When the Y-Au-Ga compound YAuGa [No. 187] is calculated with r2SCAN, the Bader partial charge averaged over Y sites is 1.76 e, the Bader partial charge averaged over Au sites is -1.47 e and the Bader partial charge averaged over Ga sites is -0.29 e. When NaPuCl6 [P-31m] is calculated with r2SCAN+rVV10, the conduction-band effective mass is 23.00 mₑ. When AgCa2Ge2Si [No. 69] is calculated with r2SCAN, the reflectance at a wavelength of 450 nm is 49 %, the reflectance at a wavelength of 550 nm is 46 %, the reflectance at a wavelength of 633 nm is 41 % and the reflectance at a wavelength of 650 nm is 41 %. We ran r2SCAN on the yttrium rhodium arsenide Y2RhAs2 [No. 194] and found that its Bader partial charge averaged over Y sites is 1.82 e, its Bader partial charge averaged over Rh sites is -0.91 e and its Bader partial charge averaged over As sites is -1.37 e. When Li2CeAs2 [P-3m1] is calculated with r2SCAN, the conduction-band effective mass is 30.00 mₑ. We ran r2SCAN on the magnesium tin germanide Mg5Sn2Ge2 [No. 64] and found that its CIELAB lightness is 84, its redness (a*) is 1, its CIE 1976 b* coordinate is 0.00 and its chroma C* is 1. We ran r2SCAN+U on Cs2UI4Br2 [P-1] and found that its Bader partial charge averaged over Cs sites is 0.86 e, its Bader partial charge averaged over U sites is 2.12 e, its Bader partial charge averaged over I sites is -0.64 e and its Bader partial charge averaged over Br sites is -0.64 e. We ran HSE06 on VIr5 [Cmmm] and found that its theoretical band-gap energy is 0.00 eV. When TiRhCuZn [F-43m] is calculated with r2SCAN, the unscreened Drude plasma frequency ħω_p is 4.38 eV, the lowest bulk plasmon energy is 14.27 eV, the total solar absorptance of an opaque surface is 44 %, the light transmittance τv of a 10 nm layer is 23 % and the average interband dielectric loss factor ε″ over the 800–2500 nm band is 29. When the Nb-Fe-Ir compound Nb2FeIr5 [No. 38] is calculated with r2SCAN, the logarithmic derivative of the magnetic moment with respect to volume is 1.13 and the hydrostatic bulk modulus is 294 GPa. We ran r2SCAN on the Y-Pt-In compound Y3Pt2In3 [No. 189] and found that its density of states at the Fermi level with spin-orbit coupling is 0.52 per eV per atom. When AgO12P3Zr2 [No. 167] is calculated with r2SCAN, the electron effective mass mn* (density of states) is 3.9 mₑ, the NC (300 K) is 1.9e+20 per cm³, the energy separation between the two lowest conduction bands is 0.00 eV, the effective mass (holes) is 4.6 mₑ, the valence-band density-of-states effective mass is 7.6 mₑ and the effective DOS Nv (T = 300 K) is 5.3e+20 per cm³. When the Co-Pd-Ga compound Co3Pd2Ga8 [No. 65] is calculated with r2SCAN, the Drude plasma energy ħΩ_p is 3.97 eV, the Fermi velocity vF (rms) is 5.74 ×10⁵ m/s, the resistivity–mean free path product (ρλ) is 19.2 ×10⁻¹⁶ Ω m², the min. plasma freq. is 2.97 eV, the maximum plasma energy ħω_p is 5.39 eV and the electrical resistivity times electron mean free path (ρ·λ) for transport along the best axis is 11.0 ×10⁻¹⁶ Ω m². We ran r2SCAN on the lithium copper oxide Li3CuO2 [No. 72] and found that its enthalpy of formation is -1.62 eV/atom. We ran r2SCAN on the Y-Co-Pt compound Y3Co2Pt [No. 123] and found that its net magnetization is 0.11 T and its spin polarization ratio at the Fermi level is 39 %. We ran r2SCAN on BeLa2NSi [No. 11] and found that its unscreened Drude plasma frequency ħω_p is 2.30 eV, its lowest of the three principal unscreened plasma energies is 1.36 eV, its lowest bulk plasmon energy is 12.84 eV, its total solar absorptance of an opaque surface is 59 %, its light transmittance τv of a 10 nm layer is 41 % and its bandwidth of hyperbolic dispersion is 0.00 eV.